Calculated properties

Formula & Space group & System & Functional & Remark & Result \\
\hline
monoclinic Y2O3 & C2/m & Ta substituting for Y (site 2 of 3), 1 in 18 & PBEsol & - & a-axis length 13.79 Å; b-axis lattice constant 3.448 Å; c 8.546 Å; mean dopant-site bond length (CN = 7) 2.264 Å; relative variation of the volume per atom -0.986 % \\
MgNi$_{4}$P$_{2}$ & P4$_{2}$/mnm & - & HSE06 & doubtful: it relaxed to a cell whose proportions differ from the given one's by over 8% & density of states N(E) averaged over approximately E$_{F}$ ± 0.4 eV 0.387 states/eV per atom \\
Mo2Sb3 & C2/m & (100) surface, 17.8 Å film & LDA & - & density of states N(E) averaged over approximately E$_{F}$ ± 0.2 eV 0.501 states/eV per atom \\
Li$_{3}$Hg$_{2}$In$_{3}$S$_{8}$ & P-4 & - & HLE16 & - & m$_{e}$* 0.39 m₀ \\
Rb$_{3}$NaBe$_{2}$F$_{8}$ & P-3m1 & Li at the Be position, doped with 12.5% lithium & HSE06 & - & calculated widest band gap in the vicinity of the Fermi level 6.005 eV; calculated occupied-unoccupied gap 2.427 eV; total spin moment m$_{s}$ of the cell 1 Bohr magnetons; largest on-site spin moment 0.602 Bohr magnetons \\
Sn$_{3}$Ge$_{4}$ & P-1 & - & r2SCAN & - & a-axis length 4.290 Å; b-axis lattice constant 7.424 Å; c 12.88 Å \\
Ta$_{2}$Pd$_{3}$ & I4/mmm & (110) face, 7.9 Å thin film & r²SCAN+SOC & - & calculated energy band gap 0.00 eV \\
MgAsP & Pna2$_{1}$ & - & MACE-MPA-0 (machine-learned potential) & - & Debye temperature from elastic constants 279.9 K \\
Ti$_{3}$MoCo$_{2}$ & P4/mmm & (101) face, 5.7 Å thin film & LDA & - & electron work function 4.17 eV \\
Ge2Sn2Se3Te & Amm2 & - & r²SCAN+rVV10 & - & formation enthalpy -0.21 eV per atom \\
KLiTa$_{2}$O$_{6}$ & R3 & - & SevenNet-l3i5+D3(BJ) (machine-learned potential) & - & V/N 12.4 Å3/atom \\
NiVO4 & C2/c & - & PBEsol & - & a-axis length 5.452 Å; b-axis lattice constant 8.069 Å; c 5.935 Å \\
ω-tungsten diboride & - & Cd at the W position, 1 out of 16 & r²SCAN+SOC & - & density of states N(E) averaged over approximately E$_{F}$ ± 0.4 eV 0.257 states/eV per atom \\
GaAlAsSb & Pmm2 & (010) face, 18.8 Å thin film & HSE06 & - & surface energy γ 0.62 J m-2 \\
SrZnBi2 & No. 139 & neutral interstitial C atom, relative to the pure elements, supercell of 32 atoms & r²SCAN+D4 & - & defect formation energy 4.45 eV \\
BiInTeS$_{2}$ & Pm & - & SCAN+rVV10 & - & formation enthalpy -0.39 eV per atom \\